First-principles data

formula	space group	functional	result
monoclinic TaW5 intermetallic	C2/m	r2SCAN	average atomic basin volume of tantalum from Bader analysis 14.1 Å3; average atomic basin volume of tungsten from Bader analysis 16.6 Å3
hexagonal Y2AsTe	P63/mmc	r²SCAN+rVV10	real part of the dielectric function at 633 nm 5.5; optical dielectric constant (imaginary part, 633 nm) 9.6